First-principles data

| Formula | Space group | Case | Theory | Remark | Result |
|---|---|---|---|---|---|
| orthorhombic Ca$_{6}$Pt$_{5}$Au | Immm | (001) slab, 14.7 Å slab | HISS | - | electron work function 2.96 eV |
| monoclinic BaAg$_{2}$SiSe$_{2}$Te$_{2}$ | C2 | - | r2SCAN | - | a-axis length 10.16 Å; unit cell dimension b 8.555 Å; unit-cell edge length c 7.279 Å |
| monoclinic Mg$_{4}$ZnCd$_{3}$Te$_{8}$ | C2 | - | PBEsol | - | electron effective mass m* 0.13 m_e |
| trigonal Mn$_{2}$Ga$_{2}$Se$_{5}$ | P$\bar{3}$m1 | - | HSE06 | not the ground state | largest on-site spin moment 4.595 μ_B |
| KRb3Ge2I8 | Amm2 | - | PBEsol | doubtful: it relaxed to a cell whose proportions differ from the given one's by over 8% | harmonic mean of the directional hole effective masses 0.113 m_e; mixing enthalpy with respect to I4/mmm Rb$_{2}$GeI$_{4}$ and I4/mmm K$_{2}$GeI$_{4}$ 0.490 meV/atom |
| orthorhombic Fe$_{2}$IrZn | Cmmm | - | PBEsol+DMFT | - | long-time d-shell moment in the paramagnet (maximum over sites) 1.907 μ_B; largest equal-time local magnetic moment of any d shell 2.388 μ_B |
| tetragonal CdHgZn$_{6}$Se$_{8}$ | P$\bar{4}$2m | neutral point defect $\mathrm{Cd_{i}}$, relative to the pure elements, supercell of 32 atoms | vdW-DF2 | doubtful: it includes the strain energy of another functional's geometry | formation energy 3.04 eV |
| monoclinic Pb$_{4}$CdSe$_{2}$Te$_{3}$ | Cm | - | r2SCAN | - | calculated max. energy gap near E$_{F}$ 0.881 eV; calculated E$_{LUMO}$ − E$_{HOMO}$ 0.881 eV |